Q: What does vdW-DF-cx give for γ-TiAl [P4/mmm] (at 5 GPa)?
A: The ρ<sub>0λ</sub> within the basal plane is 7.741 10⁻¹⁶ Ω m² and the out-of-plane (c-axis) ρλ product is 10.03 10⁻¹⁶ Ω m².

Task: estimate the r2SCAN result for Cu (copper) (+3% uniaxial strain along [111], other dimensions held).
Answer: ρ<sub>0λ</sub> within the basal plane 6.701 10⁻¹⁶ Ω m², out-of-plane (c-axis) ρλ product 6.774 10⁻¹⁶ Ω m², strain energy 7.695 meV per atom and axial stress under uniaxial loading (tensile positive) 7.184 GPa

Q: What does PBEsol give for MoAg [#129]?
A: The ρ<sub>0λ</sub> within the basal plane is 8.888 10⁻¹⁶ Ω m² and the out-of-plane (c-axis) ρλ product is 10.22 10⁻¹⁶ Ω m².

Q: What does LDA give for W (tungsten) (-2% biaxial strain in the (001) plane)?
A: The ρ<sub>0λ</sub> within the basal plane is 6.991 10⁻¹⁶ Ω m² and the out-of-plane (c-axis) ρλ product is 7.219 10⁻¹⁶ Ω m².